Simulation summary

According to PET-OMat-S (machine-learned potential), the (100) surface plane of SrMnNiGe2 (I-4m2) (6.2 Å thick) has a surface formation energy of 1.05 J/m2.
According to SOGGA, the (100) surface of Y3Pt (Pnma) (3.5 Å film) (remark: doubtful: it includes the strain energy of another functional's geometry) has a surface formation energy of 1.36 J/m2.
According to DFT-HSE06, the (010) surface plane of ordered Cd0.5Zn0.5S (Pmc2_1) (6.9 Å thick) has a surface formation energy of 0.39 J/m2.
At the DFT-HSE06 level, the (101) surface plane of LaAuO (P4/nmm) (7.0 Å thick) shows a surface formation energy of 0.61 J/m2.
According to DFT-HSE06, the (110) surface plane of Ag2SiAs2 (I-42d) (12.0 Å thick) has a surface formation energy of 0.45 J/m2.
At the MACE-MPA-0 (machine-learned potential) level, the (010) surface plane of Ca2ZrO4 (Pbam) (19.6 Å thick) shows a surface formation energy of 1.09 J/m2.
According to DFT-PBEsol, the (100) surface of Sc5SiSe4 (I4/m) (17.1 Å film) has a surface formation energy of 0.95 J/m2.
At the PET-MAD-S 1.6 (machine-learned potential) level, the (100) surface plane of BaMgZnGa2 (I-4m2) (6.8 Å thick) shows a surface formation energy of 0.86 J/m2.
At the MACE-MPA-0 (machine-learned potential) level, the (001) surface plane of KCl3 (P-1) (22.8 Å thick) shows a surface formation energy of 0.01 J/m2.
According to DFT-HSE06, the (010) surface plane of Ta11Nb (Cmmm) (13.9 Å thick) (remark: doubtful: it includes the strain energy of another functional's geometry) has a surface formation energy of 2.63 J/m2.
According to DFT-r2SCAN, the (11-20) surface plane of PdSe (R3m) (15.9 Å thick) has a surface formation energy of 0.47 J/m2.
According to HSE12s, the (001) surface of SrMg4Ag2 (P42/mnm) (4.6 Å film) (remark: doubtful: it includes the strain energy of another functional's geometry) has a surface formation energy of 0.76 J/m2.
According to TPSS, the (010) surface plane of Al3PAs2 (Imm2) (11.9 Å thick) has a surface formation energy of 0.74 J/m2.
At the DFT-HSE06 level, the (100) surface plane of AgCd2AlO4 (I-42m) (12.6 Å thick) shows a surface formation energy of 1.21 J/m2.
According to r2SCAN+SOC, the (10-10) surface of V3Mo3Sb2 (R32) (4.1 Å film) (remark: doubtful: it includes the strain energy of another functional's geometry) has a surface formation energy of 1.81 J/m2.
At the MS-B86bl level, the (110) surface plane of pyrite-type GeN2 (5.0 Å thick) shows a surface formation energy of 2.17 J/m2.
At the DFT-r2SCAN level, the (001) surface plane of Nb4CrN5 (I4/m) (8.6 Å thick) shows a surface formation energy of 1.43 J/m2.
According to DFT-HSE06, the (11-20) surface plane of trigonal K2SiH6 (7.9 Å thick) has a surface formation energy of 0.40 J/m2.
According to vdW-DF-C09, the (100) surface plane of Y2ZrCo2 (Immm) (7.5 Å thick) (remark: doubtful: it includes the strain energy of another functional's geometry) has a surface formation energy of 1.88 J/m2.
At the HISS level, the (010) surface plane of InAuAs2 (C2/m) (7.4 Å thick) (remark: doubtful: it includes the strain energy of another functional's geometry) shows a surface formation energy of 0.76 J/m2.
At the MS-B86bl level, the (001) surface plane of Hf2Zr2C3 (P-1) (5.6 Å thick) (remark: doubtful: it includes the strain energy of another functional's geometry) shows a surface formation energy of 2.04 J/m2.
According to HISS, the (11-20) surface plane of Zr2GaN (R3m) (9.7 Å thick) (remark: doubtful: it includes the strain energy of another functional's geometry) has a surface formation energy of 1.94 J/m2.
According to DFT-PBEsol, the (100) surface plane of ordered Ga0.8Al0.2P0.8As0.2 (I-4m2) (5.8 Å thick) has a surface formation energy of 0.91 J/m2.
According to PET-OMAD-S (machine-learned potential), the (0001) surface plane of YGa3 (R-3m) (9.2 Å thick) has a surface formation energy of 0.93 J/m2.